DFT results

crystal; symmetry; functional; result; experimental value
Ti3TaN; Pm-3m; MS2; density of states N(E) averaged over approximately EF ± 0.2 eV 0.548 states/eV per atom; -
L12 Ni3Fe; -; AM05+SOC; "density of states N(E) averaged over approximately EF ± 0.2 eV 0.765 states/eV per atom; largest atomic spin magnetic moment 2.851 μB; maximum on-site orbital magnetic moment (absolute value) 0.057 μB"; ordered moment = 2.97 μB (Cu3Au type (L1_2), for Fe, 298 K, neutron diffraction and magnetization)